According to rev-vdW-DF2, the band of the antisymmetric C-H stretch of CH3 bonded to C (6 modes per cell) at the reacting site after the step N-H* + Hf(NEtMe)4 → N-Hf(NEtMe)3* + HNEtMe on (101̄0) surface of AlN with one NH₂ group bonded to each outermost aluminum and one hydrogen atom to each outermost nitrogen (lateral cell size 0.9 nm²) (remark: not checked against measurements; the product may have lower forms) has an IR intensity per cell with the field normal to the surface of 30 km/mol.

At the PBEsol level, the band of the N-C stretch of CH3 bonded to N (mixed with the C-C stretch of CH3 bonded to C; the lower in wavenumber of 2 such; 2 modes per cell) at the reacting site before the step O-H* + O-Hf(NEtMe)3* → (O)2Hf(NEtMe)2* + HNEtMe (earlier: Hf(NEtMe)4 binds at O-H and loses NEtMe as HNEtMe) on amorphous SiO₂ surface carrying 4.1 × 10¹⁴ OH/cm² (lateral cell size 1.5 nm²) (remark: not checked against measurements; one small patch, and a learned potential made the glass; rough, from few k-points) shows a sum of the two in-plane components of the infrared intensity per cell of 86 km/mol.

At the PBEsol level, the band of the antisymmetric deformation of CH3 bonded to O (mixed with the antisymmetric deformation of CH3 bonded to C; 2 modes per cell) at the reacting site after the step N-H* + Hf(MeCp)2Me(OMe) → N-Hf(MeCp)2(OMe)* + CH4 on β-Si₃N₄(0001) surface terminated with 6.0 NH₂ and 6.0 NH per nm² (lateral cell size 1.5 nm²) (remark: not checked against measurements; the product may have lower forms; rough, from few k-points) shows a sum of the two in-plane components of the infrared intensity per cell of 27 km/mol.

At the PBEsol level, the band of the Ge-H stretch of GeH2 bonded to two Si (4 modes per cell) at the reacting site before the step H* + H* → H2(g) (with one atom from each of two neighbouring top atoms that aren't dimerised (GeH-H and GeH-H); each site atom also has an outer H) on H-capped (001) face of silicon with 2×1 periodicity (lateral cell size 2.4 nm²) (remark: not checked against measurements; rough, from few k-points) shows a sum of the two in-plane components of the infrared intensity per cell of 680 km/mol.

According to rev-vdW-DF2, the band of the in-plane vibration of H bonded to three Ru (the lower in wavenumber of 2 such; one mode per cell) at the reacting site before the step NMe2* + H* → HNMe2 (earlier: HNMe2 dissociates at a bond to H) on clean (0001) surface of ruthenium (lateral cell size 1.0 nm²) (remark: not checked against measurements) has an IR intensity per cell with the field normal to the surface of 0.0 km/mol.

According to PBEsol, the band of the O-H stretch of OH bonded to two Al (the lower in wavenumber of 2 such; 4 modes per cell) at the reacting site before the step O-H* + HfI4 → O-HfI3* + HI on hydroxylated α-Al₂O₃(0001) with a bridging OH density of 15.3 nm⁻² (lateral cell size 1.4 nm²) (remark: not checked against measurements; rough, from few k-points) has a sum of the two in-plane components of the infrared intensity per cell of 110 km/mol.

According to rev-vdW-DF2, the band of the bend of OH bonded to Hf (3 modes per cell) on hydroxylated monoclinic HfO2(-111), with 2.3 terminal OH, 2.3 bridging OH and 2.3 H2O per nm² (1.3 nm² cell) (remark: not checked against measurements) has an IR intensity per cell with the field normal to the surface of 20 km/mol.

At the PBEsol level, the band of the C-H stretch of CH bonded to three Si (one mode per cell) at the reacting site before the step H* + H* → H2(g) (at an atom of a step's edge and the lower terrace's nearest (C-H and Si-H); with very narrow terraces) on H-covered 4H-SiC(0001) with bilayer steps (2.6 nm² cell) (remark: not checked against measurements) shows an IR intensity per cell with the field normal to the surface of 0.0 km/mol.